Computed values

At the ωB97M-V//r2SCAN+rVV10 level, the reaction O-[C5H10F3Si]* + Ru(EtCp)2 → O-Ru(EtCp)* + [C5H10F3Si]EtCp (Ru(EtCp)2 = bis(ethylcyclopentadienyl)ruthenium) at a full inhibitor layer of (dimethylamino)dimethyl(3,3,3-trifluoropropyl)silane (bound by SiMe2(C2H4CF3)(NMe2) + H* → SiC5H10F3* + C2H7N; 2.1 per nm²) on amorphous SiO2 with 4.1 OH per nm² (1.45 nm² cell) (remark: not checked against measurements; one patch of a glass that a learned potential made; the slab has a lower form) shows a reaction energy with the products still adsorbed, referenced to the separated reactants of 2.45 eV and a reaction energy to the fully separated products, referenced to the separated reactants of 3.92 eV.
At the transition-state theory on r2SCAN+rVV10 level, the reaction hexyne → C6H10* (in which the surface's O-H bond parts; hexyne = 3-hexyne) on disordered RuO2 adlayer on Ru(0001) with surface OH coverage of 3.8 per nm² (model of native RuOx on Ru) (cell footprint 1.57 nm², gas pressure set to 10 Pa) (remark: this method missed its lab check on sticking probabilities; one patch of a glass that a learned potential made; the saddle covers only part of the step) shows an Arrhenius activation energy of the surface reaction starting from the adsorbed state at 250 °C of 1.17 eV, a log10 of the forward prefactor in s⁻¹ at 250 °C, with the adsorbed state as the initial state of 13.8, a log10[k(250 °C)/s⁻¹] for the adsorbed precursor state reacting of 2.6, a log10(k_−1/s⁻¹) for the reverse step at 250 °C of -14.8 and a log10 of the reaction probability at 250 °C of -3.8.
According to optB88-vdW//r2SCAN+rVV10, the reaction C4H9S* → C4H9* + S* at a full inhibitor layer of butanethiol (bound by BuSH → C4H9S* + ½ H2; 6.5 per nm²) on bare NiAl(110) (0.92 nm² cell) (remark: r2SCAN+rVV10 missed its lab check on layers' densities and losses) has an activation energy of 0.95 eV.
At the optB88-vdW//r2SCAN+rVV10 level, MoO2Cl2 adsorbed on a full inhibitor layer of (dimethylamino)trimethylsilane (bound by SiMe3(NMe2) + H* → SiC3H9* + C2H7N; 3.1 per nm²) on surface-hydroxylated (-111)-oriented monoclinic HfO2 carrying 2.3 terminally bound and 2.3 bridged OH per nm² (surface cell area 1.31 nm²) (remark: not checked against measurements) shows an energy of molecular adsorption, with negative values meaning bound of -0.46 eV.
At the transition-state theory on optB88-vdW//r2SCAN+rVV10 level, the reaction F* + Hf(NEtMe)4 → NEtMe* + HfF(NEtMe)3 (Hf(NEtMe)4 = tetrakis(ethylmethylamido)hafnium) on a-Si3N4 (F: 4.3 nm⁻², NH: 4.3 nm⁻²) (cell footprint 1.16 nm², gas pressure set to 10 Pa) (remark: r2SCAN+rVV10 missed its lab check on sticking probabilities; crowded by its periodic images; its edge-sharing tetrahedra may be unusually reactive; one patch of a glass that a learned potential made; the slab has a lower form; with estimated vibrations) shows a log10[k(250 °C)/s⁻¹] for the adsorbed precursor state reacting of 3.5.
At the transition-state theory on rev-vdW-DF2//r2SCAN+rVV10 level, dicarbonyl(methylcyclopentadienyl)(nitrosyl)molybdenum adsorbed on a full inhibitor layer of aniline (bound by aniline → C6H6N* + ½ H2; 4.5 per nm²) on pristine TiN(100) (cell footprint 1.78 nm², gas pressure set to 10 Pa) (remark: not checked against measurements; its electronic state is in doubt; with estimated vibrations) shows a base-10 logarithm of the equilibrium fractional coverage of the intact adsorbate at 250 °C, without reactions of -10.7.
According to rev-vdW-DF2//r2SCAN+rVV10, the reaction C4H12NSi* + H2 → C4H13NSi + H* at a full inhibitor layer of bis(dimethylamino)dimethylsilane (bound by SiMe2(NMe2)2 + H* → SiC4H12N* + C2H7N; 2.8 per nm²) on wurtzite CoO(0001) with 5.7 bridging OH per nm² (a model of cobalt's native oxide) (1.40 nm² cell) (remark: r2SCAN+rVV10 missed its lab check on layers' densities and losses; a higher saddle may lie on the way; this method nearly closes the oxide's gap) has an E_a from the adsorbed state of 2.18 eV and an apparent barrier (transition state vs. separated reactants) of 2.12 eV.
According to optB88-vdW//r2SCAN+rVV10, the reaction RuO4 → RuO3(Cl)* + O* (insertion of its Ru=O into the surface's bond to Cl, with what it took from the surface in brackets, in which further bonds part too) on Cu(100), with half a layer of Cl in fourfold hollows (c(2×2)) (1.01 nm² cell) (remark: not checked against measurements; other bonds change too) has a reaction energy with the products still adsorbed, referenced to the separated reactants of -0.21 eV.